Computed values

According to rev-vdW-DF2, SiH2CH3 adsorbed on Si-terminated CoSi2(111) precovered with 5.4 Co per nm² (surface cell area 1.12 nm²) has a d_min(C–Co), adsorbate C to surface Co of 2.30 angstrom, a d_min(H–Co), adsorbate H to surface Co of 1.62 angstrom, a d_min(Si–Co), adsorbate Si to surface Co of 2.29 angstrom, a minimum Si(ads)-Si(surf) bond distance of 2.77 angstrom, a maximum C–H bond distance in the adsorbate of 1.15 angstrom and a C-Si bond length of the adsorbed species of 1.91 angstrom.

At the rev-vdW-DF2 level, CH2CCH2O(ads) on Co(0001) shows a d_min(C–Co), adsorbate C to surface Co of 1.91 angstrom, a d_min(O–Co), adsorbate O to surface Co of 1.97 angstrom, a maximum C–H bond distance in the adsorbate of 1.11 angstrom, a maximum C-C bond length within the adsorbate of 1.53 angstrom and a C-O bond length of the adsorbed species of 1.45 angstrom.